Calculated properties

monoclinic RbPbBiFe2S6 [C2/m]
functional: r²SCAN
crystal density: 5.06 g/cc
E_hull (compound itself excluded from the hull): 81 meV per atom
crystal binding energy relative to isolated atoms: 3.65 eV per atom